First-principles data

(110) Mg2NiAg surface (P4/mmm), 15.2 Å thick film by DFT (LDA) (remark: doubtful: it includes the strain energy of another functional's geometry) → surface energy 1.24 J/m²
PdHgRh2O6 (Cmmm), fluorine incorporated on the oxygen sublattice (2-fold site), substituted fraction x = 1/18 by DFT (LDA) (remark: doubtful: it includes the strain energy of another functional's geometry) → substitution energy -1.09 eV
SrTaNO2 (I4cm) by TPSS → volume 13.3 Å³ per atom
(001) Zr2Ti4MoN7 surface (C2/m), 13.5 Å thick film by MS0 (remark: doubtful: it includes the strain energy of another functional's geometry) → surface energy 1.81 J/m²
BaGa2Si2 (Cmcm), neutral silicon vacancy defect, 30-atom supercell by DFT-PBEsol → density of states within about 0.4 eV of the Fermi level 0.275 states/eV per atom
CuBi, In substituting for Bi (11-fold site) in a sheet, 1 in 16 by DFT-PBEsol → substitution energy 0.14 eV
Mg2PbSiP4 (I-4) by PET-OMat-S+D3(BJ) (machine-learned potential) → shear modulus (Hill average) 28.11 GPa, Young's modulus (Hill average) 73.68 GPa, highest zone-centre vibration of the computed cell 467.7 cm⁻¹, energy of mixing from MgSiP2 and MgPbP2 in the I-42d structure -6.180 meV/atom, Poisson's ratio (Hill average) 0.310, longitudinal speed of sound in a polycrystal 5.289 km/s
RuPtAl4 (R-3m), mercury incorporated on the aluminum sublattice (4-fold site), substituted fraction x = 1/16 by DFT (LDA) → density of states within about 0.4 eV of the Fermi level 0.419 states/eV per atom
Mo2ReS5Te (Cm) by HISS → density of states within about 0.4 eV of the Fermi level 0.219 states/eV per atom
(10-11) Ni2Se3 surface (R-3c), 7.5 Å thick film by DFT-HSE06 (remark: doubtful: it includes the strain energy of another functional's geometry) → surface energy 0.58 J/m²
ilmenite CdSnO3, gadolinium incorporated on the cadmium sublattice, substituted fraction x = 1/8 by DFT-HSE06 (remark: doubtful) → net spin moment of the cell 7 μB, largest spin moment on one atom 6.854 μB
Cu4Al3 (R3m), Zn substituting for Al (site 3 of 3), 8.33% Zn by DFT-r2SCAN → density of states within about 0.4 eV of the Fermi level 0.276 states/eV per atom